First-principles data

At the BEEF-vdW on rev-vdW-DF2 geometries level, an ordered monolayer of the thiol C4H10S (R-SH → RS* + H*, R = butyl, H* on a surface anion) on bare tetragonal SrTiO3(001), SrO-ended (molecules packed at 4.95 per nm², 3 to a cell) (remark: not checked against measurements; protons moved, so the layer isn't quite the equation's product) shows a reaction energy per molecule (from the uncoated surface and the gas, negative if favourable) of -1.20 eV.